DFT results

compound & system & method & mean N–Mo anchoring bond length, pre-kick [Å] & Bader effective charge of the struck nitrogen atom before momentum transfer [e] & mean Bader charge on the bonded Mo neighbors before the kick [e] \\
\hline
initially bare Mo(110), then modified (added N: 1.2 per nm²) & recoil ejection of N from the surface, kick along the outward normal to the N atom, which has 4 N-Mo bonds to the surface and is outermost, 0.84 nm² cell at 0 K & DFT (r2SCAN) & 2.22 & -1.14 & 0.23 \\